Simulation summary

With transition-state theory on r2SCAN+rVV10 (no better than guessing on published processes), we obtain for the initial uptake of tricarbonyl(trimethylenemethane)ruthenium after the inhibitor CF3COOH (100 Pa; a layer with a one-molecule gap in each cell wherever it stays) on bare Ru(0001) vs. a-SiO2 (4.1 OH/nm²) (p_precursor = 10 Pa) (remark: this method missed its lab check on sticking probabilities; first steps on ideal surfaces, not a film's selectivity; one patch of a glass that a learned potential made; the reference surface relaxed to a lower form; the slab has a lower form; this approach missed its lab check on selectivity) a log10 of the relative uptake rate on Ru(0001) versus SiO2 at 150 °C of -18.3.